{"formula": "ordered Hf₀.₅Zr₀.₅O₂", "sg": "#7", "case": "zirconium–oxygen divacancy, polar orthorhombic phase, Hf and Zr in alternate (001) planes, charge -1, spin 1/2, on the O site with 1 Hf and 2 Zr at a mean 2.11 Å, about C1 symmetry, nucleus: Zr with 7 O at 2.07 to 2.27 Å, 3.79 Å from the atom with the most spin", "xc": "DD-PBE0 on HSE06 geometries", "remark": "this charge is never the stable one", "quadrupole coupling eQVzz/h of ⁹¹Zr [MHz]": 16.2, "net spin on the atom (in its Voronoi cell) [electrons]": 0.004}
{"formula": "beta-silicon nitride", "case": "C at the Si position, charge state -3, total spin 1/2, approximate point group C1", "xc": "r2SCAN on HSE06 geometries", "remark": "this charge is never the stable one", "net spin on all the C atoms [electrons]": 0.69, "net spin on all the N atoms [electrons]": 0.22, "net spin on all the Si atoms [electrons]": 0.09}